Computed values

crystal  space group  method  formation energy [eV/atom]
monoclinic Fe$_{2}$Mn$_{6}$V$_{7}$  P2/m  r²SCAN  0.03